With BEEF-vdW on rev-vdW-DF2 geometries, we obtain for an ordered monolayer of the carboxylic acid C7H6O2 (R-COOH → RCOO* + ½ H2, R = phenyl) on clean Ru(0001) (grafting density 3.17 molecules/nm², 1 per simulation cell) (remark: this kind of calculation missed its lab check; such changes were mostly too negative) a change in work function on coating of -1.45 eV. Calculations on an ordered monolayer of the alkyne C10H18 (R-C≡CH → RCC* + ½ H2, R = octyl) on clean Cu(111) (grafting density 3.64 molecules/nm², 1 per simulation cell) with r2SCAN+rVV10 on rev-vdW-DF2 geometries (remark: this kind of calculation missed its lab check; such changes were mostly too negative) yield a change in work function on coating of -1.83 eV.